Computed values

VNi (P4/mmm) was studied in WC, where its density of states within about 0.2 eV of the Fermi energy equals 0.941 states/eV per atom and its mean Fermi velocity ⟨vF⟩ equals 3.624 10⁵ m/s.
Within PET-OMat-S (machine-learned potential), tetragonal GdMnRuGa2 (No. 119) is found to have a V/N of 17.9 Å³ per atom.
trigonal ZrSnSe2Te2 (No. 164) (fixed ZrPtSe2Te2 cell) was studied in DFT (LDA), where its density of states within about 0.2 eV of the Fermi energy equals 0.236 states/eV per atom.
Within SevenNet-l3i5 (machine-learned potential), rhombohedral ordered MnHgS0.5Te1.5 (No. 160) (remark: not the ground state) is found to have a formation enthalpy of -0.17 eV/atom.
monoclinic LiH3O2 (No. 12) ((001) in-plane biaxial strain of +0.75%) was studied in r2SCAN+D3(BJ), where its electron band mass equals 0.55 mₑ.
Within PET-OMAD-S (machine-learned potential), trigonal Ti6Y2N (No. 164) is found to have a lowest Γ-point phonon frequency excluding acoustic modes (imaginary reported as negative) of 103.4 cm-1.
orthorhombic Sr4TiCoO8 (No. 65) (under 4 GPa pressure) was studied in DFT (r2SCAN) (remark: doubtful: the cell may not be fully relaxed), where its cell parameter a equals 5.359 angstrom, its lattice constant b equals 12.41 angstrom, its c-axis length equals 5.354 angstrom, its minimum first-shell distance around Co equals 1.860 angstrom and its longest Co bond length in the first coordination shell equals 1.914 angstrom.
Within vdW-DF2, PtCu5 (P2/m) is found to have a lowest Γ-point phonon frequency excluding acoustic modes (imaginary reported as negative) of 61.26 cm-1.
rhombohedral ordered Cd0.8Hg0.2S (No. 166) was studied in vdW-DF (remark: doubtful: it includes the strain energy of another functional's geometry), where its formation enthalpy equals -0.58 eV/atom.
Experimentally, unstrained Pd2Al3 (D5_13, P-3m1) has a = 4.219, c = 5.161 Å. Experimentally, unstrained Pd2Al3 (P-3m1) has a density of 6.132 g/cm³ (X-ray). delta-Pd2Al3 (P-3m1) (+1% uniaxial strain along [1-100]) was studied in DFT (r2SCAN), where its cell parameter a equals 4.246 angstrom, its c-axis length equals 5.150 angstrom, its density ρ equals 6.111 g cm⁻³, its average distance from each atom to its closest neighbor equals 2.528 angstrom, its minimum first-shell distance around Al equals 2.519 angstrom and its longest Al bond length in the first coordination shell equals 3.071 angstrom.
tetragonal Fe5Co4Ni (No. 83) was studied in MEAM (force field) (remark: without LO-TO splitting), where its ω_max(Γ) equals 298 cm-1.
Within hybrid DFT (HSE06), tetragonal LaPdAl5 (No. 123) is found to have a formation enthalpy of -0.56 eV/atom.